Cu (Fm-3m), ordered alloy with Ga on 1 of 16 Cu sites, neutral Cu15Ga cell of symmetry Im-3m, in tension along [110], other stresses relaxed; r²SCAN; distance between the Cu-Cu neighbours that the load stretches most (at 0% tensile strain) 2.554 Å; distance between the Cu-Cu neighbours that the load stretches most (at 1% tensile strain) 2.580 Å; distance between the Cu-Cu neighbours that the load stretches most (at 2.5% tensile strain) 2.620 Å; distance between the Cu-Cu neighbours that the load stretches most (at 5% tensile strain) 2.687 Å; distance between the Cu-Cu neighbours that the load stretches most (at 6.2% tensile strain) 2.720 Å; distance between the Cu-Cu neighbours that the load stretches most (at 6.9% tensile strain) 2.739 Å